crystal, symmetry, system, functional, result
In2Ga2As3Sb, Fmm2, -, r2SCAN meta-GGA, a-axis length 8.454 Å; unit-cell edge length b 8.496 Å; c lattice constant 12.05 Å
La2PdO2, I4/mmm, -, GGA-PBEsol, a-axis length 3.948 Å; c lattice constant 12.75 Å
FePd6In, P4/mmm, "manganese-for-iron substitution, 1 out of 4", r2SCAN meta-GGA, a-axis length 3.946 Å; c lattice constant 7.825 Å; average distance from the dopant site to its 12 nearest neighbors 2.760 Å; change in average atomic volume 0.308 %
CaRhPtGa2, P4/nmm, -, r2SCAN meta-GGA, a-axis length 4.280 Å; c lattice constant 10.08 Å; ρ_calc 8.589 g/cm^3; average nearest-neighbour interatomic distance 2.627 Å; min. internuclear distance 2.457 Å
HfWSi, Pnma, "antimony-for-silicon substitution, 1 out of 8", r2SCAN meta-GGA, a-axis length 6.946 Å; unit-cell edge length b 3.540 Å; c lattice constant 8.205 Å; average distance from the dopant site to its 9 nearest neighbors 2.789 Å; change in average atomic volume 2.380 %
SnPt2S2Se4, C2/m, "chlorine-for-selenium substitution (next to 3 Pt), 1 out of 12", r²SCAN+rVV10, a-axis length 12.91 Å; unit-cell edge length b 3.715 Å; c lattice constant 8.464 Å; average distance from the dopant site to its 3 nearest neighbors 2.576 Å; change in average atomic volume -0.366 %
ordered In0.75Ga0.25Se, R3m, "tin-for-indium substitution (site 2 of 3), 1 out of 12", r²SCAN+D3(BJ), a-axis length 3.965 Å; c lattice constant 50.22 Å; average distance from the dopant site to its 4 nearest neighbors 2.756 Å; change in average atomic volume 0.784 %
α-NiMoO4, -, "magnesium-for-molybdenum substitution (site 1 of 2), 1 out of 4", r2SCAN meta-GGA, a-axis length 9.230 Å; unit-cell edge length b 8.734 Å; c lattice constant 7.658 Å; average distance from the dopant site to its 4 nearest neighbors 2.009 Å; change in average atomic volume -3.085 %
Ti2FeCoSb2, P-4m2, -, GGA-PBEsol, a-axis length 4.135 Å; c lattice constant 5.835 Å
MnFeNi2, P4/mmm, "Co substituting for Ni, 1 in 16", GGA-PBEsol, a-axis length 3.499 Å; c lattice constant 3.525 Å; average distance from the dopant site to its 12 nearest neighbors 2.470 Å; change in average atomic volume -0.240 %
NiTeO2, P1, -, GGA-PBEsol, a-axis length 4.846 Å; unit-cell edge length b 7.048 Å; c lattice constant 7.125 Å
Hg2Zn2S3Se, Cm, -, HSE06 hybrid DFT, a-axis length 15.02 Å; unit-cell edge length b 4.044 Å; c lattice constant 7.037 Å; ρ_calc 6.210 g/cm^3; average nearest-neighbour interatomic distance 2.420 Å; interaxial angle β in the conventional cell 117.7 °